DFT results

Se on N's site in wurtzite AlN (P63mc) (charge -1) was studied in PBEsol (partly with r2SCAN force constants) + T-matrix (remark: not checked against measurements; the defect's scattering is probably a little low; a weak resonance can come from the cell's size), where its frequency of resonant phonon scattering equals 4.0 THz. Within DFT (r2SCAN), H at the Σ17 (410)[001] symmetric tilt grain boundary in fcc Cu (interstitial, 3.79 solute atoms per nm²) is found to have a smallest distance between an hydrogen atom and any copper atom of 1.74 Å, a Bader partial charge on the H solute of -0.29 e and an expansion normal to the boundary relative to the clean boundary of 0.10 Å. A Cl atom (bonded to Hf of the surface; accepting an H bond from O) of reacted SiCl4 (split into Cl3Si (on Hf and O) and Cl (on Hf)) on hydroxylated monoclinic HfO₂(1̄11) surface (2.3 terminal OH/nm², 2.3 bridging OH/nm²) (adsorbed at an areal density of 0.76/nm²) was studied in HSE06 ΔSCF on r2SCAN+rVV10 geometries (remark: its lab check passed, but had no case like this; other products may be lower), where its Cl 2p3/2 binding energy (referenced to the vacuum level of the adsorbate-free surface, calibrated to one measured line) equals 202.72 eV. Within ωB97X-D3(BJ), the product complex of the gas-phase protolysis Ir(CH2CHCH2)(CO)3 + HCl → IrCl(CO)3 + CH3CHCH2 (singlet) is found to have a H-C bond distance (bond that forms during the reaction) of 1.10 Å and a MBO(H–C) for the bond formed during the reaction of 0.97. rock-salt YS (Fm-3m) was studied in RPBE + Boltzmann transport (remark: the same calculation in r2SCAN missed its lab check; the mean free path is too short for Boltzmann transport to be reliable), where its phonon-limited electron mean free path at 295 K, calculated as ρλ divided by the phonon-limited resistivity equals 3.39 nm and its electronic mean free path at 295 K, weighted by contribution to the current equals 3.46 nm. Within r2SCAN+rVV10, a substitutional Nb impurity at the Ge site (Nb_Ge) in alpha-GeTe (R3m, no. 160) (remark: the spin is unsure) is found to have a number of unpaired electrons (q = +2) of 1, a number of unpaired electrons (q = +1) of 2, a number of unpaired electrons (q = 0) of 3, a Nb local moment for q = +2 (PAW sphere) of 0.95 μB, a Nb local moment for q = +1 (PAW sphere) of 1.46 μB and a Nb local moment for q = 0 (PAW sphere) of 1.89 μB. wurtzite-structure GaN containing 25 at.% beryllium and 25 at.% silicon relative to total cations (zero stress, one Ga₂₄Be₁₂Si₁₂N₄₈ special quasirandom structure (SQS)) was studied in DFT-LDA (remark: not checked against measurements), where its static dielectric constant perpendicular to c at fixed strain equals 10.02 and its ε_∥(0) for E ∥ c at fixed strain equals 10.84. Within DFT (r2SCAN), one N atom replacing one O atom in amorphous Ga-Zn oxide (Ga:Zn atomic ratio 2:1) (charge +1, as N bonded to an O, with O bonded to Zn at 1.98 Å, Ga at 2.22 Å, and N bonded to Ga at 1.88 Å, Ga at 1.91 Å, Ga at 1.95 Å) (remark: a learned potential made the glass) is found to have a bond length d(O-N) of 1.514 Å, an ω_max of the defect (harmonic, host fixed) of 849 cm-1, a net Bader charge of that oxygen atom of -0.85 e and a net Bader charge of that nitrogen atom of -0.97 e. The reaction O-H* + AlMe2(OiPr) → O-AlMe2* + iPrOH (AlMe2(OiPr) = isopropoxodimethylaluminium) on methylated amorphous SiO₂ with 2.8 × 10¹⁴ Si-CH₃/cm² and 1.4 × 10¹⁴ OH/cm² (SiOCH model) (supercell area of 1.45 nm²) was studied in r2SCAN+rVV10 (remark: not checked against measurements; one patch of a glass that a learned potential made; the slab may have a lower form), where its ΔE, separated reactants → adsorbed products equals -2.03 eV, its reaction energy to the fully separated products, referenced to the separated reactants equals -0.56 eV and its gaseous product desorption energy equals 1.47 eV. An In atom (bonded to 5 O; 3.73 Å from the defect) at an O vacancy holding two H (charge +2; as one H on metal and a hydroxyl; the missing O was bonded to 2 In and 2 Zn; nearest metals In at 2.2 Å, In at 2.6 Å, Zn at 2.7 Å, Zn at 3.0 Å and In at 3.8 Å) in amorphous In-Ga-Zn oxide (In:Ga:Zn = 2:1:2) was studied in DFT (r2SCAN) (remark: not checked against measurements; a learned potential made the glass; the structure isn't a minimum in HSE06; without the cell's charged background, about 0.2 eV higher per unit of positive charge; with the core hole its sign may differ), where its In 1s BE shift (initial state only) vs. mean In BE of the defect-free film equals 0.10 eV and its ΔE_B(In 1s, initial state) with respect to the same site in the defect-free cell equals -0.14 eV. Within DFT (PBEsol), polar Pca2₁ HfO₂ containing Mg on 3.12% of cation sites together with compensating O-site vacancies on 1.56% of O sites ((001) layer under equibiaxial strain of -2%, one Hf₃₁MgO₆₃ special quasi-random cell, domain-wall-free switching with interchange of spacer and polar sublayers) (remark: not checked against measurements) is found to have a switching barrier E_b of 76.9 meV per formula unit, an energy of the switched state referenced to the as-built state, dopants staying on the same sites of 24.9 meV per formula unit and a spontaneous polarization P_s (half the switched charge along c) of 57.0 μC/cm2. Within PBE0-D3(BJ)//ωB97X-D3(BJ), the gas-phase dissociative ionization e⁻ + ZrCl2(OEt) → ZrCl2 + OEt⁺ (rearranged) + 2 e⁻ (remark: not checked against measurements) is found to have a thermodynamic threshold (T = 0 K) of 11.48 eV. Within LAK on r2SCAN geometries, a Zn atom (bonded to 4 O; 2.43 Å from the defect) at interstitial H (charge +1; as a hydroxyl; nearest metals Zn at 2.4 Å, In at 2.7 Å, In at 2.9 Å, Zn at 2.9 Å and In at 2.9 Å) in amorphous InGaZnO4 (remark: such values missed their lab check; a learned potential made the glass; includes a lasting rearrangement of the glass) is found to have a C_Q(⁶⁷Zn) of 10.1 MHz. Within harmonic transition-state theory on RPBE//rev-vdW-DF2, the reaction SiO* → O* + Si* on Al/Ir-terminated IrAl(110) (remark: a pose that displaces a surface atom is lower; only an estimate, as no saddle converged) is found to have a log10 k_fwd (s⁻¹) at 200 °C of 3.7, a log10 k_fwd (s⁻¹) at 300 °C of 5.2 and a log10 k_fwd (s⁻¹) at 400 °C of 6.2. The reaction [C6H6N]* + MoCl5 → Cl* + [C6H6N]MoCl4 at a full inhibitor layer of aniline (bound by aniline + OH* → C6H6N* + H2O; 3.9 per nm²), less one molecule per cell, on amorphous Ta2O5 with 4.7 OH per nm² (1.27 nm² cell, gas at 10 Pa) was studied in transition-state theory on optB88-vdW//r2SCAN+rVV10 (remark: not checked against measurements; an unconfirmed saddle; in the adsorbed product the ligand only bridges to the surface; one patch of a glass that a learned potential made; the slab has a lower form; with estimated vibrations), where its log10 of the backward rate constant (s⁻¹) at 400 °C equals 11.9. PH adsorbate on Si-terminated RhSi(011) with the MnP structure (lattice axes b < a < c) was studied in rev-vdW-DF2 (remark: this method missed its lab check), where its energy of formation from PH₃(g) and H₂(g) equals -1.01 eV. Within B3LYP-D4/C-PCM, the third intermediate in the aqueous cleavage of the Si-N bond of Si(OH)2F-NHSiH3 (a cluster model of silicon nitride) by water (3 further explicit waters, in pure water, associative path; at this point: adduct) is found to have a length of the Si–N bond to the leaving group of 1.962 Å. Within DFT (PBEsol), Ti_4 cluster supported on a MoS₂ monolayer (lowest-energy structure found, unreacted with the surface) (remark: the same calculation in r2SCAN+rVV10 missed its lab check; rests on an intact structure that is metastable against reacting with the surface) is found to have an energy released per atom when isolated adatoms aggregate into the cluster (positive if exothermic) of 1.36 eV, a reaction energy for cluster(N) → cluster(N−1) + isolated adatom, all adsorbed of 0.90 eV, a per-atom energy with the bulk metal as zero of 1.43 eV, a cohesive energy per atom of the adsorbed cluster, including its bonding to the surface, vs. free atoms (positive = bound) of 4.40 eV and an energy cost of dividing into two surface-bound clusters with 2 and 2 atoms of 2.56 eV. Within scalar-relativistic PBE0, an isolated pair of neutral La and Pt atoms (lowest electronic state found, head-on collision, by centre-of-mass energy) (remark: not checked against measurements) is found to have a minimum internuclear distance at a collision energy of 300 eV of 1.019 Å, a minimum internuclear distance at a collision energy of 1000 eV of 0.773 Å and a minimum internuclear distance at a collision energy of 3000 eV of 0.572 Å. Within optB88-vdW//r2SCAN+rVV10, the reaction MoO2Cl2 → MoO2Cl* + Cl* at a full inhibitor layer of butanal (bound by butanal → C4H7O* + ½ H2; 5.9 per nm²), less one molecule per cell, on clean Mo(110) (supercell area of 1.54 nm²) (remark: not checked against measurements; the top may be a constrained point on the way into the layer) is found to have a transition-state level, with the zero of energy at the separated reactants of -0.83 eV. A surface Ru atom (bonded to 9 Ru, and to Cl of the adsorbate; 1.2 Å below the adsorbate-free surface's top heavy atom; one of 3 alike) beside reacted InCl3 (split into In (on Ru) and 3 × Cl (on Ru)) on O-precovered Ru(0001) (0.25 ML, hcp sites, 2×2) (adsorbed at an areal density of 0.99/nm²) was studied in r2SCAN+rVV10 (remark: other products may be lower), where its minimum bond distance r_min(Ru–Ru) equals 2.58 Å, its max. Ru-Ru bond distance equals 2.71 Å and its Ru(surface)-Cl(adsorbate) bond distance equals 2.34 Å. the AlH₃⁺ + H₂O + 2e⁻ channel in electron ionization of gas-phase AlH₃(OH₂) was studied in ωB97M-V//ωB97X-D3(BJ) (remark: not checked against measurements), where its thermodynamic threshold (T = 0 K) equals 11.12 eV. Within LC-ωPBE-D3(BJ)/SMD//B3LYP-D4, Si-N bond scission by aqueous H₂SO₄ in Si(OH)₃-NH₂ (a model cluster for Si3N4) (3 extra explicit H2O, [preassociated etchant] = 1 M, associative mechanism) (remark: this method missed its lab check; the change with temperature is unreliable; ωB97M-V's Si-N barriers are far below those from measured etch rates) is found to have a lg(k/s⁻¹) per bond from Eyring theory at 80 °C and c(preassociated etchant) = 1 mol/L of 8.2 and a lg(k/s⁻¹) per bond from Eyring theory at 160 °C and c(preassociated etchant) = 1 mol/L of 9.4. Interstitial Ru in cubic BAs (F-43m) (with the pure elements as reservoirs) was studied in hybrid DFT (HSE06) (remark: a lower state may be missing; a hybrid suits this metal reservoir poorly; not checked against measurements), where its defect formation energy with E_F halfway between the VBM and CBM equals 4.56 eV, its most stable charge state with the Fermi level at midgap equals 0.00 e, its formation energy at the VBM for charge state +1 equals 4.13 eV, its formation energy at the VBM for charge state 0 equals 4.56 eV and its formation energy at the VBM for charge state -1 equals 6.26 eV.